Calculated properties

formula  space group  system  theory  result
V-Ni-Rh compound V₂NiRh  Cmcm, #63  +1% [100] uniaxial strain  PBEsol+DMFT  highest long-lived on-site d-electron moment in the paramagnetic (PM) phase 0.435 Bohr magnetons; highest instantaneous on-site magnetic moment of the d electrons 1.935 Bohr magnetons; quasiparticle mass renormalisation 1.452
MnZn2InN  P4/mmm  -  PBEsol+DMFT  highest long-lived on-site d-electron moment in the paramagnetic (PM) phase 3.226 Bohr magnetons; highest instantaneous on-site magnetic moment of the d electrons 3.446 Bohr magnetons
Ru-Co compound Ru₃Co  Immm, #71  -  PBEsol+DMFT  highest long-lived on-site d-electron moment in the paramagnetic (PM) phase 1.335 Bohr magnetons; highest instantaneous on-site magnetic moment of the d electrons 1.808 Bohr magnetons; quasiparticle mass renormalisation 2.628
Ti₃VSe₃Te₅  P3m1, #156  -  PBEsol+DMFT  highest long-lived on-site d-electron moment in the paramagnetic (PM) phase 0.810 Bohr magnetons; highest instantaneous on-site magnetic moment of the d electrons 2.010 Bohr magnetons; quasiparticle mass renormalisation 1.602
Fe₅Ga₂Si (iron gallium silicide)  I4/mmm, #139  -  PBEsol+DMFT  highest long-lived on-site d-electron moment in the paramagnetic (PM) phase 2.119 Bohr magnetons; highest instantaneous on-site magnetic moment of the d electrons 2.462 Bohr magnetons; quasiparticle mass renormalisation 1.776
PtCo5Al6  Cmmm  -  PBEsol+DMFT  highest long-lived on-site d-electron moment in the paramagnetic (PM) phase 0.320 Bohr magnetons; highest instantaneous on-site magnetic moment of the d electrons 1.353 Bohr magnetons; quasiparticle mass renormalisation 1.600
Rh7Al  Fm-3m  -  PBEsol+DMFT  highest long-lived on-site d-electron moment in the paramagnetic (PM) phase 0.109 Bohr magnetons; highest instantaneous on-site magnetic moment of the d electrons 1.342 Bohr magnetons; quasiparticle mass renormalisation 1.196
palladium ditelluride (PdTe₂)  Pa3̄, #205  at p = 4 GPa  PBEsol+DMFT  highest long-lived on-site d-electron moment in the paramagnetic (PM) phase 0.041 Bohr magnetons; highest instantaneous on-site magnetic moment of the d electrons 0.786 Bohr magnetons; quasiparticle mass renormalisation 1.023
ilmenite-type ZnTiO3  R-3  R-3 order with 25% unlike pairs  PBEsol+DMFT  highest long-lived on-site d-electron moment in the paramagnetic (PM) phase 0.000 Bohr magnetons; highest instantaneous on-site magnetic moment of the d electrons 1.171 Bohr magnetons
Fe-Co compound FeCo₈  I4/mmm, #139  -0.8% [100] uniaxial strain  PBEsol+DMFT  highest long-lived on-site d-electron moment in the paramagnetic (PM) phase 1.658 Bohr magnetons; highest instantaneous on-site magnetic moment of the d electrons 2.327 Bohr magnetons; quasiparticle mass renormalisation 2.270
MnRhO₄ (manganese rhodium oxide)  P2₁, #4  -  PBEsol+DMFT  highest long-lived on-site d-electron moment in the paramagnetic (PM) phase 2.987 Bohr magnetons; highest instantaneous on-site magnetic moment of the d electrons 3.195 Bohr magnetons
V₂MoSe₆ (vanadium molybdenum selenide)  P1̄, #2  -  PBEsol+DMFT  highest long-lived on-site d-electron moment in the paramagnetic (PM) phase 0.487 Bohr magnetons; highest instantaneous on-site magnetic moment of the d electrons 1.895 Bohr magnetons; quasiparticle mass renormalisation 1.364
Cu2SiSe4  I-42m  +2.4% biaxial strain in the (110) plane  PBEsol+DMFT  highest long-lived on-site d-electron moment in the paramagnetic (PM) phase 0.026 Bohr magnetons; highest instantaneous on-site magnetic moment of the d electrons 0.433 Bohr magnetons; quasiparticle mass renormalisation 1.011
MnAg9Au2  P4/mmm  on the lattice of MnPd9Au2  PBEsol+DMFT  highest long-lived on-site d-electron moment in the paramagnetic (PM) phase 3.888 Bohr magnetons; highest instantaneous on-site magnetic moment of the d electrons 3.972 Bohr magnetons
ZrVFe3Co  R3m  -  PBEsol+DMFT  highest long-lived on-site d-electron moment in the paramagnetic (PM) phase 0.695 Bohr magnetons; highest instantaneous on-site magnetic moment of the d electrons 2.050 Bohr magnetons; quasiparticle mass renormalisation 1.827
Cr₄SbP₇  P1, #1  -  PBEsol+DMFT  highest long-lived on-site d-electron moment in the paramagnetic (PM) phase 0.249 Bohr magnetons; highest instantaneous on-site magnetic moment of the d electrons 1.902 Bohr magnetons; quasiparticle mass renormalisation 1.219